First-principles data

Nb2TaHfS8 (space group C2/m), +2% (100) biaxial strain
functional: r2SCAN+D3(BJ)
density of states within about 0.4 eV of the Fermi level: 0.399 states/eV per atom
energy relative to the unstrained cell: 9.683 meV/atom
mean in-plane stress, positive in tension: 3.665 GPa

Mo3TaSSe7 (space group Pm)
functional: GFN1-xTB (tight binding)
density of states within about 0.4 eV of the Fermi level: 0.424 states/eV per atom

TaRh2 (space group Pnma)
functional: r²SCAN
density of states within about 0.4 eV of the Fermi level: 0.572 states/eV per atom

NiCuCo10 (space group Cm)
functional: r²SCAN
density of states within about 0.4 eV of the Fermi level: 0.797 states/eV per atom
spin polarisation near the Fermi level: -68.47 %
largest spin moment on one atom: 1.841 μB

Pt3PdLa4Si4 (space group C2), +1% (001) biaxial strain
functional: mBEEF
density of states within about 0.4 eV of the Fermi level: 0.602 states/eV per atom

AlZn2Au8 (space group C2/m), -1% (100) biaxial strain
functional: r²SCAN
density of states within about 0.4 eV of the Fermi level: 0.256 states/eV per atom
energy relative to the unstrained cell: 1.391 meV/atom
mean in-plane stress, positive in tension: -1.199 GPa

VSeS (space group R-3m), same cell size and shape as TaSeS
functional: rev-vdW-DF2
density of states within about 0.4 eV of the Fermi level: 0.714 states/eV per atom
spin polarisation near the Fermi level: 40.82 %
largest spin moment on one atom: 1.063 μB

Au9CuAg2 (space group C2/m)
functional: r²SCAN
density of states within about 0.4 eV of the Fermi level: 0.254 states/eV per atom

Os2BC3 (space group Fmm2)
functional: SCAN+rVV10
density of states within about 0.4 eV of the Fermi level: 0.350 states/eV per atom

Hf3Zr6Ti3Fe2Se4 (space group P31m), at 3 GPa
functional: MS-B86bl
density of states within about 0.4 eV of the Fermi level: 0.749 states/eV per atom

C8H4As2 (space group P21/c)
functional: MVS
remark: doubtful
density of states within about 0.4 eV of the Fermi level: 0.023 states/eV per atom

InAu2PdCu (space group P3m1)
functional: HSE
density of states within about 0.4 eV of the Fermi level: 0.291 states/eV per atom